Computed values

Ag2TaNbO6 (P21) by r2SCAN => net spin moment 0.00 μB/atom
ScSn4 (Cmcm), wavelength: 633, thickness: 10 by PBEsol => volume-normalized absorption cross-section of a small spherical particle in water, averaged over λ = 400–700 nm 11.5 μm² per μm³, volume-normalized absorption cross-section of a small spherical particle in water, averaged over λ = 700–1350 nm 2.2 μm² per μm³, mean interband contribution to Im ε between 800 and 2500 nm 72.1
empressite (AgTe) by HSE06 => calculated electronic band gap 0.85 eV; vs measured: band gap = 0.73 eV (orthorhombic)
SnSe (Ama2) by r2SCAN => average electron effective mass 0.21 mₑ